DFT results

Within PET-OMAD-S (machine-learned potential), TiWO5 [I4mm] is found to have a minimum optical phonon frequency ω_min at the Γ point (imaginary modes negative) of -180.6 cm^-1. Within LDA, CoAl₂ [P3̄m1] (no spin) is found to have a near-Fermi-level density of states (DOS, window half-width ≈ 0.4 eV) of 0.663 states/eV per atom and an energy difference ΔE relative to the calculation started from ferromagnetic (FM) order of 1.19 meV per Co atom.